DFT results

crystal, symmetry, functional, volume [Å³ per atom]
NaScIn2Cl6, R3, PET-MAD-S 1.6 (machine-learned potential), 27.7
SrAgIn, Imm2, r2SCAN+SOC, 27.5